{"formula": "amorphous SiO2 surface with an OH density of 4.1 nm⁻²", "case": "reaction O-H* + AsH3 → O-AsH2* + H2, 1.45 nm² cell", "xc": "HSE06-D3(BJ)//r2SCAN+rVV10", "remark": "r2SCAN+rVV10 missed its lab check on barriers; one patch of a glass that a learned potential made; the slab has a lower form", "activation barrier (from the adsorbed state) [eV]": 2.79, "transition-state energy (relative to the separated reactants) [eV]": 2.26}
{"formula": "hydrogen-passivated silicon (110) surface", "case": "reaction Si2H6(g) + H* → SiH3* + SiH4(g) (exchange with a surface group; the molecule's Si atom gives one of its own H atoms to the leaving group, and takes the surface's) at a surface Si atom, 1.25 nm² cell", "xc": "ωB97M-V//r2SCAN+rVV10 with a CCSD(T) cluster correction", "remark": "not checked against measurements", "activation barrier (from the adsorbed state) [eV]": 1.97, "transition-state energy (relative to the separated reactants) [eV]": 1.69, "reverse barrier (from the adsorbed products) [eV]": 2.14, "overall barrier (largest rise from any state to a later one, desorption included) [eV]": 1.97}